Computed values

Si [Fd-3m], ordered alloy with B on 1 of 16 Si sites, neutral Si15B cell of symmetry F-43m, in shear on (111) along [11-2], other stresses relaxed / DFT (r2SCAN) / d(Si–Si) (most elongated Si–Si bond, shear strain γ = 38.5%): 2.594 Å / d(Si–Si) (most elongated Si–Si bond, shear strain γ = 42%): 3.644 Å
CoSi2 [Fm-3m], fluorite-type structure, in compression along [111], other stresses relaxed / DFT (r2SCAN) (remark: past the first instability in r2SCAN) / d(Si–Si) of the most stretched bond at a compressive strain of 8%: 2.734 Å / d(Si–Si) of the most stretched bond at a compressive strain of 10%: 2.757 Å / d(Si–Si) of the most stretched bond at a compressive strain of 12%: 2.783 Å / d(Si–Si) of the most stretched bond at a compressive strain of 14%: 2.798 Å / d(Si–Si) of the most stretched bond at a compressive strain of 16%: 2.821 Å / d(Si–Si) of the most stretched bond at a compressive strain of 18%: 2.859 Å